Simulation summary

[harmonic transition-state theory on RPBE//rev-vdW-DF2] reaction Ru(CH2CHCHCH2)(PhEt)* → Ru(cyclo[C(CHCH3)CHCHCHCHCH])(CH2CHCHCH2)* + H* on Ru(0001) precovered with 5.0 O per nm², 1.59 nm² cell, PhEt: ethylbenzene (remark: may be too fast, as any rise to the separated fragments isn't counted): log10 of the reactive sticking coefficient at 300 °C, neglecting site blocking by the layer = -13.2
[harmonic transition-state theory on rev-vdW-DF2] surface reaction MoCl₄_ads → MoCl₃_ads + Cl_ads on Mo(110) with 10.7 × 10¹⁴ cm⁻² of preadsorbed CO, periodic surface cell of 1.12 square nanometres (remark: this method missed its lab check on clean surfaces' barriers; the saddle has no imaginary mode on a rigid slab; may be too fast, as any rise to the separated fragments isn't counted): log10 of the reactive sticking coefficient at 300 °C, neglecting site blocking by the layer = -0.1
[harmonic transition-state theory on rev-vdW-DF2] reaction Ir(EtCp)(chd)* → Ir(cyclo[CH2CHCHCHCHCH])(EtCp)* + H* on Ir(211) precovered with 7.7 CO per nm², 1.82 nm² cell, chd: 1,3-cyclohexadiene (remark: this method missed its lab check on clean surfaces' barriers; may be too fast, as any rise to the separated fragments isn't counted): log10 of the reactive sticking coefficient at 300 °C, neglecting site blocking by the layer = 0.0
[harmonic transition-state theory on RPBE//rev-vdW-DF2] reaction Rh(EtCp)(cod)* → Rh(cyclo[CCH2CH2CHCHCH2CH2CH])(EtCp)* + H* on Rh(211) precovered with 1.1 (EtCp) per nm², 1.78 nm² cell, cod: 1,5-cyclooctadiene (remark: DFT didn't follow the whole path; may be too fast, as any rise to the separated fragments isn't counted): log10 of the reactive sticking coefficient at 300 °C, neglecting site blocking by the layer = -22.9